Calculated properties

PET-OMat-S (machine-learned potential) gives ordered Cd$_{0.625}$Hg$_{0.375}$S in P3m1 an enthalpy of formation of -0.45 eV atom⁻¹. GFN1-xTB (tight binding) predicts that ordered InAs$_{0.25}$P$_{0.75}$ in Pm-3m (+2% uniaxial strain along [110], other dimensions held) has a total energy per atom referenced to zero strain of 3.970 meV per atom and an axial stress under uniaxial loading (tensile positive) of 3.260 GPa. r2SCAN meta-GGA gives ordered Mg$_{0.75}$Zn$_{0.25}$O in Cmmm a cell parameter a of 5.959 Å, a lattice parameter b of 8.430 Å, a c-axis length of 2.985 Å, a volumetric mass density of 4.481 g/cm³ and a mean nearest-neighbour distance of 2.096 Å. r²SCANh predicts that In$_{2}$MnSnS$_{4}$ in I-42m has a magnetic moment of 0.00 μB per atom.